Computed values

| formula | space group | system | theory | result |
|---|---|---|---|---|
| PtBe4Al | P-6m2, No. 187 | (10-10) slab | r²SCAN | surface energy γ 1.62 J/m² |
| WIrB4 | P-6m2 | - | r²SCAN | magnetic moment 0.00 μB per atom |
| AgMgAuSiTe4 | I-4, No. 82 | temperature: 600, bands: hse06, carriers: electrons, doping: 19 | phonons at Γ and the response to a field (r2SCAN+rVV10) | static permittivity entered in the AMSET transport calculation 12.3; ħω_po 11 meV |
| Ag2Zr(PO4)2 | P-3, No. 147 | - | r2SCAN+rVV10 | V/N 14.0 A^3/atom |
| Mg3SbAs | P3m1 | temperature: 600, bands: hse06, carriers: electrons, doping: 19 | strained cells' levels (r2SCAN, without spin-orbit coupling) | electron deformation potential 2.1 eV |
| YSc2Ti3B12 | P6/mmm, No. 191 | spin-orbit: if heavy | phonons alone in r2SCAN, at 300 K | r2SCAN electron-phonon resistivity at 300 K, SOC-corrected where applicable 8.23 μΩ·cm; electronic mean free path ℓ at T = 300 K from r²SCAN, with any spin–orbit coupling correction included 15.7 nm |
| half-Heusler niobium iron antimonide | - | - | strained cells' stresses (r2SCAN) | longitudinal elastic constant supplied to AMSET 298 GPa |
| ScSbO4 | Cmmm | - | PBEsol, at 300 K with vibrations | atomic volume at 300 K with phonon contributions (PBEsol) 11.96 A^3/atom |